With r2SCAN meta-GGA, we obtain for Sr<sub>4</sub>OF<sub>6</sub> (No. 137) a max. principal κ<sub>L</sub> (300 K, BTE, r2SCAN) of 5.30 W m-1 K-1.